Computed values

r2SCAN on r2SCAN+rVV10 geometries gives a free-standing (111) slab of polar orthorhombic (Pca21) HfO2 with 6 cation layers (polar axis c, with 1 × (OH⁻ added on the positive face and H⁺ added on the negative face), doped with 1 Si for Hf per 45 Å² cell, dopants in the outermost cation layer at the polarization's positive face) (remark: the same calculation in r2SCAN+rVV10 missed its lab check) an E_seg (vs. middle of the slab, negative = favorable) of -1.326 eV per Si.